First-principles data

PuSbTe in P4/nmm | PBEsol | lattice constant a 4.265 Å | lattice constant c 8.797 Å | density 10.24 g/cm³ | mean distance to the nearest neighbour 3.072 Å
Rh2RuAl4 in R3m | r2SCAN | volume 14 Å³ per atom